TbCu(SO4)(OH)3 (Pnma) / r²SCAN+U (remark: 4f levels left out) / computed least direct gap: 2.98 eV